Calculated properties

## orthorhombic Cd4Se2STe (Amm2)
PBE results
excess enthalpy over a mechanical mixture of Amm2 Cd4S3Te and Amm2 Cd4Se3Te: 4.869 meV atom⁻¹

## monoclinic Cd4SeS2Te (Pm)
PBE results
excess enthalpy over a mechanical mixture of Amm2 Cd4S3Te and Amm2 Cd4Se3Te: 4.674 meV atom⁻¹